Computed values

r²SCAN+rVV10 gives F6 H2 Na1 O6 P3 (space group C2/c) a ρ of 2.08 g cm⁻³ and a cohesive energy per atom of 4.54 eV per atom.

r²SCAN+rVV10 gives fluorite-type PbF2 a ρ of 7.96 g cm⁻³, a ΔE vs. competing phases of 13 meV atom⁻¹ and a cohesive energy per atom of 4.20 eV per atom. As measured, PbF2 (Fm-3m) has a density of 7.75 g/cm³ (cubic). As measured, PbF2 (phase not stated) has a cohesive energy of 3.51 eV per atom (heats of formation).

r2SCAN meta-GGA predicts that Cs3Ba6Ge2Cl7 (space group P-31m) has a ρ of 3.83 g cm⁻³, a ΔE vs. competing phases of 21 meV atom⁻¹ and a cohesive energy per atom of 3.66 eV per atom.

r2SCAN meta-GGA predicts that Cd1 F6 Mo1 Na1 (space group P312) has a ρ of 4.43 g cm⁻³, a ΔE vs. competing phases of 39 meV atom⁻¹ and a cohesive energy per atom of 4.08 eV per atom.

DFT (PBE) gives Bi1 Li3 (space group I4/m) a ρ of 4.04 g cm⁻³, a ΔE vs. competing phases of 95 meV atom⁻¹ and a cohesive energy per atom of 2.29 eV per atom. Experiment gives Bi1 Li3 (cubic, Fm-3m) a density of 5.03 g/cm³ (X-ray).

DFT (PBE) predicts that SrZn2P2 (space group P-3m1) has a ρ of 4.47 g cm⁻³, a ΔE vs. competing phases of -88 meV atom⁻¹ and a cohesive energy per atom of 2.87 eV per atom.

r²SCAN+rVV10 predicts that Co1 Ir2 Zn5 (space group Pbam) has a ρ of 12.19 g cm⁻³, a ΔE vs. competing phases of 79 meV atom⁻¹, a cohesive energy per atom of 3.73 eV per atom and a total density of states (TDOS) at E_F of 0.35 per eV per atom.

DFT (PBE) predicts that C15 YAl2 has a ρ of 3.88 g cm⁻³, a ΔE vs. competing phases of -76 meV atom⁻¹, a cohesive energy per atom of 4.22 eV per atom and a total density of states (TDOS) at E_F of 0.68 per eV per atom. When it is measured, the density is 3.933 g/cm³ (X-ray density).